{"compound": "Rh8Ir", "space_group": "I4/mmm", "method": "r2SCAN meta-GGA", "ε″ (interband, 3 eV)": 16, "ε″ (interband, 5 eV)": 4.0}
{"compound": "TaNb5C6", "space_group": "C2/m", "method": "r2SCAN meta-GGA", "ε″ (interband, 3 eV)": 8.3, "ε″ (interband, 5 eV)": 13}
{"compound": "TlAmS2", "space_group": "R-3m", "method": "r2SCAN+rVV10", "ε″ (interband, 3 eV)": 3.8, "ε″ (interband, 5 eV)": 10}
{"compound": "La4CuIn", "space_group": "C2/c", "method": "r2SCAN meta-GGA", "ε″ (interband, 0.5 eV)": 90, "ε″ (interband, 0.75 eV)": 69, "ε″ (interband, 1 eV)": 53, "ε″ (interband, 1.25 eV)": 40, "ε″ (interband, 1.5 eV)": 30, "ε″ (interband, 2 eV)": 20}
{"compound": "Au2ZrAl", "space_group": "Fm-3m", "method": "r2SCAN meta-GGA", "ε″ (interband, 3 eV)": 12, "ε″ (interband, 5 eV)": 8.6}
{"compound": "Y8C3OSe3", "space_group": "R-3m", "method": "r2SCAN meta-GGA", "ε″ (interband, 3 eV)": 6.7, "ε″ (interband, 5 eV)": 6.9}
{"compound": "CaZrTaIr2", "space_group": "I-4m2", "method": "r2SCAN meta-GGA", "ε″ (interband, 3 eV)": 11, "ε″ (interband, 5 eV)": 12}
{"compound": "Fe2GaSi", "space_group": "P4/mmm", "method": "r2SCAN meta-GGA", "ε″ (interband, 0.5 eV)": 10, "ε″ (interband, 0.75 eV)": 7.9, "ε″ (interband, 1 eV)": 5.3, "ε″ (interband, 1.25 eV)": 7.4, "ε″ (interband, 1.5 eV)": 12, "ε″ (interband, 2 eV)": 22}
{"compound": "Sr2Pd4ZnSn3", "space_group": "P-4m2", "method": "r2SCAN meta-GGA", "ε″ (interband, 3 eV)": 5.9, "ε″ (interband, 5 eV)": 5.4}
{"compound": "Sc6SbS5", "space_group": "C2/m", "method": "r2SCAN meta-GGA", "ε″ (interband, 3 eV)": 6.7, "ε″ (interband, 5 eV)": 5.2}
{"compound": "FeCoPt", "space_group": "P63/mmc", "method": "r2SCAN meta-GGA", "ε″ (interband, 0.5 eV)": 5.5, "ε″ (interband, 0.75 eV)": 24, "ε″ (interband, 1 eV)": 19, "ε″ (interband, 1.25 eV)": 33, "ε″ (interband, 1.5 eV)": 39, "ε″ (interband, 2 eV)": 36}
{"compound": "CaNi3Al2", "space_group": "P6/mmm", "method": "r2SCAN meta-GGA", "ε″ (interband, 0.5 eV)": 68, "ε″ (interband, 0.75 eV)": 68, "ε″ (interband, 1 eV)": 42, "ε″ (interband, 1.25 eV)": 24, "ε″ (interband, 1.5 eV)": 17, "ε″ (interband, 2 eV)": 7.8}
{"compound": "BaAu2Zn2", "space_group": "P4/nmm", "method": "r2SCAN meta-GGA", "ε″ (interband, 0.5 eV)": 61, "ε″ (interband, 0.75 eV)": 45, "ε″ (interband, 1 eV)": 32, "ε″ (interband, 1.25 eV)": 24, "ε″ (interband, 1.5 eV)": 24, "ε″ (interband, 2 eV)": 14}
{"compound": "KTl", "space_group": "P63/mmc", "method": "r2SCAN meta-GGA", "ε″ (interband, 0.5 eV)": 42, "ε″ (interband, 0.75 eV)": 35, "ε″ (interband, 1 eV)": 20, "ε″ (interband, 1.25 eV)": 24, "ε″ (interband, 1.5 eV)": 30, "ε″ (interband, 2 eV)": 13}
{"compound": "Mg2Ni2Al3", "space_group": "C2/m", "method": "r2SCAN meta-GGA", "ε″ (interband, 0.5 eV)": 60, "ε″ (interband, 0.75 eV)": 31, "ε″ (interband, 1 eV)": 21, "ε″ (interband, 1.25 eV)": 22, "ε″ (interband, 1.5 eV)": 20, "ε″ (interband, 2 eV)": 22}
{"compound": "TaW3", "space_group": "P4/mmm", "method": "r2SCAN meta-GGA", "ε″ (interband, 0.5 eV)": 40, "ε″ (interband, 0.75 eV)": 29, "ε″ (interband, 1 eV)": 29, "ε″ (interband, 1.25 eV)": 31, "ε″ (interband, 1.5 eV)": 30, "ε″ (interband, 2 eV)": 21}
{"compound": "Mg3TiPd4", "space_group": "P4/mmm", "method": "r2SCAN meta-GGA", "ε″ (interband, 0.5 eV)": 104, "ε″ (interband, 0.75 eV)": 52, "ε″ (interband, 1 eV)": 34, "ε″ (interband, 1.25 eV)": 23, "ε″ (interband, 1.5 eV)": 18, "ε″ (interband, 2 eV)": 12}
{"compound": "Ni8GeAs2", "space_group": "C2/m", "method": "r2SCAN meta-GGA", "ε″ (interband, 0.5 eV)": 65, "ε″ (interband, 0.75 eV)": 49, "ε″ (interband, 1 eV)": 36, "ε″ (interband, 1.25 eV)": 33, "ε″ (interband, 1.5 eV)": 26, "ε″ (interband, 2 eV)": 17}
{"compound": "Sc6C2PSe3", "space_group": "C2/m", "method": "r2SCAN meta-GGA", "ε″ (interband, 0.5 eV)": 2.7, "ε″ (interband, 0.75 eV)": 0.73, "ε″ (interband, 1 eV)": 0.51, "ε″ (interband, 1.25 eV)": 0.60, "ε″ (interband, 1.5 eV)": 1.0, "ε″ (interband, 2 eV)": 8.5}
{"compound": "RhPt3Ge2", "space_group": "Pmc21", "method": "r2SCAN meta-GGA", "ε″ (interband, 3 eV)": 16, "ε″ (interband, 5 eV)": 8.6}
{"compound": "ZrZn4", "space_group": "Imma", "method": "r2SCAN meta-GGA", "ε″ (interband, 3 eV)": 13, "ε″ (interband, 5 eV)": 12}
{"compound": "Rb2InSb2", "space_group": "C2/m", "method": "r2SCAN+rVV10", "ε″ (interband, 3 eV)": 9.3, "ε″ (interband, 5 eV)": 5.5}
{"compound": "ScAg4Sn", "space_group": "P6/mmm", "method": "r2SCAN meta-GGA", "ε″ (interband, 0.5 eV)": 46, "ε″ (interband, 0.75 eV)": 44, "ε″ (interband, 1 eV)": 41, "ε″ (interband, 1.25 eV)": 46, "ε″ (interband, 1.5 eV)": 24, "ε″ (interband, 2 eV)": 15}
{"compound": "Mg8Au2Ge", "space_group": "Immm", "method": "r2SCAN meta-GGA", "ε″ (interband, 0.5 eV)": 58, "ε″ (interband, 0.75 eV)": 47, "ε″ (interband, 1 eV)": 37, "ε″ (interband, 1.25 eV)": 29, "ε″ (interband, 1.5 eV)": 22, "ε″ (interband, 2 eV)": 32}
{"compound": "Zr6MoIn5", "space_group": "P2/m", "method": "r2SCAN meta-GGA", "ε″ (interband, 3 eV)": 16, "ε″ (interband, 5 eV)": 9.8}
{"compound": "YMg11Al", "space_group": "C2/m", "method": "r2SCAN meta-GGA", "ε″ (interband, 0.5 eV)": 88, "ε″ (interband, 0.75 eV)": 78, "ε″ (interband, 1 eV)": 62, "ε″ (interband, 1.25 eV)": 58, "ε″ (interband, 1.5 eV)": 46, "ε″ (interband, 2 eV)": 22}
{"compound": "Sr2CuZn2", "space_group": "C2/m", "method": "r2SCAN meta-GGA", "ε″ (interband, 0.5 eV)": 114, "ε″ (interband, 0.75 eV)": 56, "ε″ (interband, 1 eV)": 31, "ε″ (interband, 1.25 eV)": 22, "ε″ (interband, 1.5 eV)": 14, "ε″ (interband, 2 eV)": 9.1}
{"compound": "Ba6In2NF", "space_group": "Fm-3m", "method": "r2SCAN+rVV10", "ε″ (interband, 3 eV)": 5.8, "ε″ (interband, 5 eV)": 3.6}
{"compound": "HfPtGa6", "space_group": "R-3m", "method": "r2SCAN meta-GGA", "ε″ (interband, 0.5 eV)": 46, "ε″ (interband, 0.75 eV)": 41, "ε″ (interband, 1 eV)": 28, "ε″ (interband, 1.25 eV)": 21, "ε″ (interband, 1.5 eV)": 22, "ε″ (interband, 2 eV)": 30}
{"compound": "Ni2PtGe", "space_group": "P4/mmm", "method": "r2SCAN meta-GGA", "ε″ (interband, 0.5 eV)": 21, "ε″ (interband, 0.75 eV)": 24, "ε″ (interband, 1 eV)": 35, "ε″ (interband, 1.25 eV)": 49, "ε″ (interband, 1.5 eV)": 57, "ε″ (interband, 2 eV)": 38}
{"compound": "La4Bi2N2S", "space_group": "C2/m", "method": "r2SCAN+rVV10", "ε″ (interband, 3 eV)": 10, "ε″ (interband, 5 eV)": 7.9}
{"compound": "Sn2Se2S", "space_group": "Immm", "method": "r2SCAN+rVV10", "ε″ (interband, 0.5 eV)": 14, "ε″ (interband, 0.75 eV)": 12, "ε″ (interband, 1 eV)": 8.6, "ε″ (interband, 1.25 eV)": 6.1, "ε″ (interband, 1.5 eV)": 7.0, "ε″ (interband, 2 eV)": 13}